DFT results

Co solute at the Σ5(210)[001] STGB in fcc Rh, Γ = 1/0.81 atoms/nm²; DFT-r2SCAN (remark: not checked against measurements; the host has moments that may be an artifact); solute energy at the fracture surface, left in place after cleavage, relative to substitutional solution in bulk Rh (negative = segregates): -0.07 eV
interfacial Cu in the Rh(111)/N-TiN(111) coincidence interface (N-terminated TiN), one solute per 1.00 nm² of interface, lattice-matched at 16:13 surface cells with a 13.9° twist, mismatch strain of -0.4% and -0.4% taken up by TiN; DFT-r2SCAN (remark: not checked against measurements; an idealized interface, with no sites tried inside the TiN; the host has moments that may be an artifact); E_seg,FS (solute, bulk Rh substitutional site to TiN fracture surface, negative if bound): -0.34 eV
Co at the coincidence interface of Rh(111) with Ta-terminated WC-type TaN(0001), one solute atom per 1.00 nm², matched at 16:13 surface cells, rotated by 13.9°, TaN strained by 1.5% and 1.5%; DFT-r2SCAN (remark: not checked against measurements; an idealized interface, with no sites tried inside the TaN; the host has moments that may be an artifact; the conductor would break within itself first); E_seg,FS (solute, bulk Rh substitutional site to TaN fracture surface, negative if bound): -0.23 eV